Calculated properties

Formula	Case	Functional	Remark	Core-level Si 2p3/2 binding-energy shift (relative to Si bonded to 4 O in gaseous Si(OEt)4) [eV]
pristine GaAs(110)	Si atom (bonded to 4 O) of intact adsorbed Si(OEt)4, coverage 0.74 per nm²	HSE06 ΔSCF on r2SCAN+rVV10 geometries	not checked against measurements	0.81